We ran GGA-PBEsol on Al3NAs2 in I-4m2 (at 8 GPa) and found that its softest optical mode frequency at q = 0 (negative if unstable) is 63.89 cm^-1, its directionally averaged lattice thermal conductivity κ_L at room temperature is 13.20 W/(m K), its κ_L perpendicular to c at room temperature is 16.90 W/(m K) and its Tr(κ_L)/3 at room temperature with zero isotopic mass variance is 13.20 W/(m K). We ran GGA-PBEsol on ordered Ga0.5Al0.5Te in Pnma and found that its harmonic mean of the directional hole effective masses is 0.945 m0, its polycrystalline shear modulus in the Voigt-Reuss-Hill approximation is 19.82 GPa, its Young's modulus (Voigt–Reuss–Hill average) is 49.34 GPa, its isotropic Poisson ratio (VRH) is 0.244 and its polycrystalline longitudinal sound velocity is 3.366 km/s. When Ta2V2CN in P3m1 is calculated with PET-OMAD-S (machine-learned potential), the polycrystalline shear modulus in the Voigt-Reuss-Hill approximation is 91.98 GPa, the Young's modulus (Voigt–Reuss–Hill average) is 244.0 GPa, the second-order elastic constant C11 is 416.4 GPa, the second-order elastic constant C12 is 128.9 GPa, the second-order elastic constant C13 is 156.5 GPa and the second-order elastic constant C33 is 389.3 GPa. When Cu2HgSnTe4 in I-42m is calculated with MACE-MPA-0 (machine-learned potential) (remark: without LO-TO splitting), the highest phonon wavenumber at q = 0 (without LO–TO splitting) is 166 cm^-1. We ran GGA-PBEsol on VAgAl2 in P4/mmm (remark: doubtful) and found that its average Fermi velocity is 3.803 10⁵ m/s. When NaScSe2 in R-3m is calculated with mBEEF, the enthalpy of formation is -1.76 eV/atom. We ran PET-OMat-S (machine-learned potential) on ordered Hg0.2Zn0.8Te in R3m (under 0.5 GPa pressure) and found that its volume per atom is 30.6 Å^3/atom. When Lu2Co2Al in Immm is calculated with GGA-PBEsol, the enthalpy of formation is -0.44 eV/atom. When Ni3Zn2Al in Cmmm is calculated with SOGGA, the average DOS within approximately ±0.2 eV of the Fermi level is 0.439 states/eV per atom. We ran PET-OMat-S (machine-learned potential) on YV2Ga2 in I4/mmm (under 20 GPa pressure) and found that its volume per atom is 15.4 Å^3/atom. We ran MS1 on InGa5P3Sb3 in P3m1 and found that its enthalpy of formation is -0.15 eV/atom. When Pt2CuLi in Pmmm (keeping the Pt2CuZn lattice) is calculated with HSE, the average DOS within approximately ±0.2 eV of the Fermi level is 0.339 states/eV per atom and the average Fermi velocity is 7.790 10⁵ m/s. We ran GGA-PBEsol on Al4PAsSb2 in R3m and found that its isotropic aggregate V_S is 3.003 km/s and its Debye temperature derived from elastic moduli is 339.3 K. We ran GFN1-xTB (tight binding) on BeCu2BrCl3 in Cm ((010) biaxial strain, ε = -0.8%) (remark: without LO-TO splitting) and found that its highest phonon wavenumber at q = 0 (without LO–TO splitting) is 562 cm^-1. We ran HSE on SnMgSe2 in P6_3mc and found that its theoretical E_g (direct) is 2.044 eV. We ran evGW@r2SCAN on Ba3Sc4O9 in R-3 and found that its theoretical E_g (direct) is 5.900 eV. We ran HISS on MoRuCoSi3 in Pmm2 and found that its theoretical band-gap energy is 0.00 eV. We ran GGA-PBEsol on Cu5Au in C2/m (keeping the Cu5In lattice) and found that its avg. NN distance r_NN is 2.587 Å and its average distance from the Au site to its 12 nearest neighbors is 2.643 Å. When MgYSn2 in P4/mmm is calculated with HSE, the softest optical mode frequency at q = 0 (negative if unstable) is 85.07 cm^-1. We ran rev-vdW-DF2 on CaZnPH in R-3m and found that its harmonic mean of the directional hole effective masses is 0.250 m0, its polycrystalline shear modulus in the Voigt-Reuss-Hill approximation is 46.73 GPa, its Young's modulus (Voigt–Reuss–Hill average) is 112.0 GPa, its second-order elastic constant C11 is 134.7 GPa and its second-order elastic constant C12 is 36.26 GPa. When Nb2WZn in P4/mmm is calculated with r²SCAN, the enthalpy of formation is -0.04 eV/atom. We ran r²SCAN on TaVPd10 in C2/m and found that its average distance from the V site to its 12 nearest neighbors is 2.739 Å. We ran HISS on MgIr2 in Fd-3m and found that its theoretical band-gap energy is 0.00 eV. We ran PET-OMAD-S (machine-learned potential) on TaTi2AlB8 in P6/mmm and found that its volume per atom is 8.5 Å^3/atom.